Simulation summary

RhCl(CO)2 on H-precovered Rh(211) (11.2 H/nm²), periodic surface cell of 1.07 square nanometres by r²SCAN+rVV10//rev-vdW-DF2 (remark: the same calculation in rev-vdW-DF2 missed its lab check on clean surfaces; an adsorbed state may be short-lived; it may split as it lands; the slab's lower magnetic state isn't used) → ΔΔE_ads vs. clean surface (positive = weaker binding) 0.69 eV
MoOCl4 adsorbed on Si-terminated Mo3Si(110) precovered with 8.9 Si per nm², 1.35 nm² cell by RPBE//rev-vdW-DF2 (remark: the same calculation in rev-vdW-DF2 missed its lab check on clean surfaces; an adsorbed state may be short-lived; it may split as it lands; it binds differently on the clean surface) → ΔΔE_ads vs. clean surface (positive = weaker binding) 0.91 eV